Computed values

tetragonal ScRuRh$_2$B (P4/mmm, tetragonal), neutral Ru vacancy, pure-element reservoirs, 30-atom supercell by r2SCAN+rVV10 -> E$_f$ 0.8 eV
monoclinic In$_4$Ga$_2$As$_3$Sb$_3$ (Pm, monoclinic), neutral As vacancy (site 3 of 3), pure-element reservoirs, 24-atom supercell by GAM (remark: doubtful: it includes the strain energy of another functional's geometry) -> E$_f$ 1.7 eV